Within r²SCAN, the Rb₂Zn₃S₄(001) surface (Ibam) (top layer half a layer of Rb, then 2 S) is found to have a mean tensile surface stress (τ11 + τ22)/2 of -0.3 N/m.
Zr3Al2O (P4132) was studied in r²SCAN, where its volume equals 16.7 Å^3/atom.